DFT results

Compound & Case & Theory & Result \\
\hline
gaseous Cd(OH)2 & name: dihydroxocadmium & ωB97M-V without VV10//ωB97X-D3(BJ) & dipole moment μ 1.74 D \\
zinc–cadmium neutral-atom pair in isolation & lowest electronic state located, positive if the negative end points away from Cd & scalar-relativistic r²SCAN & μ(R = 1.4 Å) 0.03 D; μ(R = 1.5 Å) -0.18 D; μ(R = 1.6 Å) -0.16 D; μ(R = 1.8 Å) -0.12 D; μ(R = 2 Å) -0.08 D; μ(R = 2.2 Å) -0.06 D \\
gaseous Mn(CO)5I & from the crystal with space group Cmcm, 2 formula units per primitive cell & rev-vdW-DF2 & μ 1.92 D; lowest harmonic wavenumber 58 cm-1; d$_{avg}$(Mn–I) 2.705 Å; d$_{avg}$(Mn–C) 1.841 Å \\
an isolated pair of neutral Be and As atoms & lowest electronic state found, positive if the As end is positive & scalar-relativistic r²SCAN & μ(R = 0.1 Å) 2.84 D; μ(R = 0.125 Å) 2.61 D; μ(R = 0.15 Å) 2.15 D; μ(R = 0.2 Å) 2.59 D; μ(R = 0.25 Å) 3.32 D; μ(R = 0.3 Å) 3.74 D \\
gaseous Te(CF3)2 & name: bis(trifluoromethyl)tellurium & ωB97M-V without VV10//ωB97X-D3(BJ) & dipole moment μ 1.82 D \\
gaseous RuH2(PF3)4 & name: dihydridotetrakis(trifluorophosphine)ruthenium & ωB97M-V without VV10//ωB97X-D3(BJ) & dipole moment μ 0.02 D \\
rubidium–osmium neutral-atom pair in isolation & lowest electronic state located, positive if the negative end points away from Os & scalar-relativistic r²SCAN & μ(R = 2.4 Å) -6.76 D; μ(R = 2.6 Å) -7.23 D \\
gaseous C6H5NHSiH2NHSiH2NH2 & - & ωB97X-D3(BJ) & μ 1.08 D \\